Simulation summary

With r2SCAN+rVV10 with HSE06 band edges, we obtain for R-3m Bi2Te3(0001) on C2/m AlNbO4(20-1) a valence offset (film less substrate) of 1.29 eV and a conduction offset (film less substrate) of -3.74 eV.
With DFT-r2SCAN, we obtain for CaMoN3 (C2/m, monoclinic) (at T = 600 K) a lattice thermal conductivity of 3.4 W/(m K), an isotopically pure lattice thermal conductivity of 3.5 W/(m K), a lattice thermal conductivity in 100 nm grains of 2.9 W/(m K), a lattice thermal diffusivity of 1.3 mm²/s and a heat capacity weighted anharmonic linewidth percent of frequency of 4.8.
Calculations on HfGa2 (I4_1/amd, tetragonal) with HSE06 with spin–orbit coupling yield a undoped Seebeck coefficient (300 K) of 3 μV/K.
Calculations on Mn4SbSe8 (R-3m, rhombohedral) with r2SCAN with spin–orbit coupling yield an orbital moments (spins along c, Sb) of -0.014 μB and an orbital moments (spins along a, Sb) of -0.013 μB.
With DFT-HSE06, we obtain for the Va_H defect in BaZn3V2O8(OH)2 (R-3m, rhombohedral) (remark: further charges may be stable; By its imaginary polar vibration the perfect crystal would distort at 0 K, and these numbers are for the undistorted form) a transition level above valence band (+2/-1) of 1.14 eV and a transition level below conduction band (+2/-1) of 3.52 eV.
Calculations on MgHgS2 (Pna2_1, orthorhombic) with DFT-r2SCAN yield a rms displacement along one axis at 0 K (Mg) of 0.061 Å, a rms displacement along one axis at 0 K (Hg) of 0.046 Å and a rms displacement along one axis at 0 K (S) of 0.054 Å.
With r2SCAN with HSE06 band edges, we obtain for the MnZn3/4H-SiC (0001) contact (remark: this method failed its lab check) an electron barrier of 1.27 eV and a hole barrier of 1.86 eV.
Calculations on MnRh3Zn3 (R-3m, rhombohedral) with r2SCAN with spin–orbit coupling yield an orbital moments (spins along c, Mn) of 0.030 μB and an orbital moments (spins along a, Mn) of 0.017 μB.
Calculations on the Ag_i defect in triclinic silver dimolybdate (in equilibrium with the competing phases the host would decompose into) with r2SCAN with HSE06 band edges (remark: further charges may be stable) yield a formation energy with Fermi level in mid gap of 0.70 eV.
With r2SCAN+rVV10 with HSE06 band edges, we obtain for I4/mmm Ba2PbO4(001) on R-3m GeSb2Te4(0001) (remark: this method missed its lab check) a conduction offset (film less substrate) of 0.59 eV.
Calculations on Zn2GeSiN4 (P21) with DFT-r2SCAN yield a largest Pockels coefficient of 0.27 pm/V, a largest n3r of 3.20 pm/V and a largest n3r over the permittivity along the field of 0.34 pm/V.
Calculations on F on O's site in C12H10Cl2CsN2O4 (P-1) (site 2i at 0.18 0.35 0.86, in equilibrium with the phases into which the crystal would decompose) with r2SCAN+rVV10 with HSE06 band edges (remark: further charges may be stable) yield a formation energy with Fermi level at valence band top (charge +1) of -0.03 eV.
With r2SCAN with HSE06 band edges, we obtain for the O_i defect in Ga3AlO6 (P-1, triclinic) a unpaired electrons (charge +2) of 2.
With DFT-r2SCAN, we obtain for ZnBeSe2 (Cm, monoclinic) a rms displacement along one axis at 298 K (Zn) of 0.102 Å, a rms displacement along one axis at 298 K (Be) of 0.099 Å and a rms displacement along one axis at 298 K (Se) of 0.085 Å.
Calculations on a bilayer with BiClTe on top of gallium selenide with r2SCAN+rVV10 with HSE06 band edges yield an electron barrier from the lower sheet into the upper of -1.177 eV.
Calculations on the Al_Nb defect in Sr4AlNbO8 (P2_1/c, monoclinic) (optimal growth conditions for forming the defect) with r2SCAN with HSE06 band edges (remark: further charges may be stable) yield a formation energy with Fermi level at valence band top (charge 0) of 1.71 eV, a formation energy with Fermi level at valence band top (charge -1) of 3.33 eV and a formation energy with Fermi level at valence band top (charge -2) of 4.84 eV.
With r2SCAN+U, we obtain for Co3FeO8 (Cc) a rms displacement at 298 K (O, a) of 0.069 Å, a rms displacement at 298 K (O, b) of 0.069 Å and a rms displacement at 298 K (O, c) of 0.077 Å.
With GW (G0W0 from r2SCAN), we obtain for Cu4SnP10 (R3m, rhombohedral) a calculated least direct gap of 1.43 eV, a calculated band gap with spin-orbit coupling of 0.98 eV and a calculated least direct gap with spin-orbit coupling of 1.43 eV.
Calculations on TaSe4Cl6 (P-1, triclinic) with r2SCAN+rVV10 shifted to the HSE06 gap yield a calculated onset above band gap of 0.11 eV, an onset of direct absorption at 10 per μm of 1.23 eV, a direct absorption at 589 nm of 0.66 per μm and an efficiency of an ideal solar cell 0.5 μm thick by direct absorption of 23.1 %.
Calculations on NaLiPdF5 (C2/c, monoclinic) with r2SCAN shifted to the HSE06 gap yield a Abbe number of 6.5.
Calculations on Cu8Si (I4/mmm) with DFT-r2SCAN yield a width of hyperbolic range of 0.00 eV.
Calculations on Rb2Cr3As3 (Amm2, orthorhombic) with DFT-r2SCAN yield a mean field temperature of 1560 K, a Curie Weiss temperature of -310 K, a spin wave stiffness of 165 meV Å² and an exchange stiffness of 0.87 pJ/m.
Calculations on Ge2Sb2S5 (P-3m1, trigonal) with HSE06 with spin–orbit coupling yield a undoped Seebeck coefficient (300 K) of -15 μV/K.
Calculations on interstitial Hg in HgZnTe2 (P-4m2) with r2SCAN+rVV10 with HSE06 band edges (remark: further charges may be stable) yield a transition level above valence band (+2/0) of 0.72 eV and a transition level below conduction band (+2/0) of 0.25 eV.